The point defect Liᵢ in ordered ZnTe₀.₅Se₀.₅ (P4̄m2) was studied in r2SCAN+rVV10, where its volume change on inserting one Li atom equals 13.7 Å³ and its net cell magnetic moment change ΔM for one added Li atom equals 0.00 μB. The point defect Liᵢ in SrGa₄O₇ (C2/c) was studied in r2SCAN, where its volume change on inserting one Li atom equals 3.1 Å³ and its net cell magnetic moment change ΔM for one added Li atom equals 0.00 μB. Within r2SCAN, the point defect Liᵢ in o-trizirconium tetranitride is found to have a volume change on inserting one Li atom of 5.1 Å³ and a net cell magnetic moment change ΔM for one added Li atom of 0.00 μB. Within r2SCAN, the point defect Liᵢ in Y₂(CN₂)₃ (yttrium cyanamide) (C2/m) is found to have a volume change on inserting one Li atom of 2.5 Å³ and a net cell magnetic moment change ΔM for one added Li atom of 0.00 μB. Interstitial Li in RbFe2P2 (I4/mmm) was studied in r2SCAN, where its volume change on inserting one Li atom equals 10.5 Å³ and its net cell magnetic moment change ΔM for one added Li atom equals 0.00 μB. The point defect Liᵢ in ordered Cd₀.₂Zn₀.₈Te₀.₈S₀.₂ (Imm2) was studied in r2SCAN+rVV10, where its volume change on inserting one Li atom equals 18.6 Å³ and its net cell magnetic moment change ΔM for one added Li atom equals 0.00 μB. Interstitial Li in Sn2GeSi (I-42d) was studied in r2SCAN, where its volume change on inserting one Li atom equals 19.2 Å³ and its net cell magnetic moment change ΔM for one added Li atom equals 0.00 μB. Within r2SCAN, interstitial Li in PbZrO3 (Pbam) is found to have a volume change on inserting one Li atom of 14.7 Å³ and a net cell magnetic moment change ΔM for one added Li atom of 0.00 μB.